| Formula | Symmetry | System | Theory | Surface energy [J/m2] |
|---|---|---|---|---|
| Ge3As2Se6 | R-3m, no. 166 | (01-18) surface, top layer Se, then As | r2SCAN+rVV10 | 0.3 |
| intermetallic SrLaRh4 | F-43m, no. 216 | (100) surface, top layer half a plane of La, then 2 Rh | DFT (r2SCAN) | 1.4 |
| ε-NiIn | P6/mmm, no. 191 | (10-10) surface, top layer half a plane of NiIn, then In | DFT (r2SCAN) | 1.3 |
| thallium thulium selenide (TlTmSe2) | R-3m, no. 166 | (0001) surface, top layer half a plane of Tl, then Se | r2SCAN+rVV10 | 0.3 |
| SrGa2Sb2O7 | R32, no. 155 | (01-12) surface, top layer half a plane of O, then Sb | DFT (r2SCAN) | 0.8 |
| SrSn2Se3 | Immm | (001) surface, ending in half a plane of SrSe over SnSe | r2SCAN+rVV10 | 0.6 |
| Heusler Ni2HfGa | - | (110) surface, top layer Ni2HfGa, then Ni2HfGa | DFT (r2SCAN) | 1.8 |
| Sr3Rh8B6 | Fmmm | (001) surface, ending in half a plane of Rh over Sr | DFT (r2SCAN) | 1.9 |